First-principles data

HSE06 with spin–orbit coupling predicts that free holes in Br3 Nb1 Se1 in P2/c has a Seebeck coefficient α for a doping density of 1e+18/cm³ at 900 K of 712 μV/K, a Seebeck coefficient α for a doping density of 1e+19/cm³ at 900 K of 514 μV/K, a Seebeck coefficient α for a doping density of 1e+20/cm³ at 900 K of 316 μV/K and a Seebeck coefficient α for a doping density of 1e+21/cm³ at 900 K of 120 μV/K.

DFT (r2SCAN) gives Hg in P6/mmm (remark: has imaginary modes) a minimum phonon frequency (negative if imaginary) of -9 cm^-1 and a frequency of the highest phonon mode of 73 cm^-1.